DFT (r2SCAN) predicts that orthorhombic Sr₂IrCuAl₄ (space group Amm2) has a perceptual lightness L* of 74, a CIE a* of 9, a CIELAB b* of 5 and a C* value in CIELAB color space of 10. DFT (r2SCAN) predicts that NbZnGaAl (space group I-4m2) has a principal EFG component Vzz at the Nb site of -5.34 ×10²¹ V/m², an asymmetry parameter of the electric field gradient at Nb of 0.00, an absolute value of the nuclear quadrupole coupling constant of niobium of 41.3 MHz, a highest nuclear quadrupole resonance frequency of niobium of 6.88 MHz, a principal EFG component Vzz at the Zn site of -2.28 ×10²¹ V/m² and an asymmetry parameter of the electric field gradient at Zn of 0.00.